According to DFT-r2SCAN, the (101) surface of Ca3Cu2O4Cl2 (I4/mmm) (11.5 Å film) (remark: doubtful: it includes the strain energy of another functional's geometry) has a surface energy of 0.95 J/m².